DFT results

gaseous CF3C≡CH⁻, doublet, anion of: 3,3,3-trifluoropropyne; ωB97X-D3(BJ) (remark: the ion is at best metastable); sum of Hirshfeld atomic charges in the CH group -0.35 e; lowest Hirshfeld charge on any C atom not bonded to H -0.37 e; most positive Hirshfeld partial charge on any carbon atom not bound to hydrogen 0.14 e; Hirshfeld atomic charge of each F -0.14 e; Hirshfeld spin density on the CH group 0.54; lowest Hirshfeld spin population on one C atom that bears no H 0.09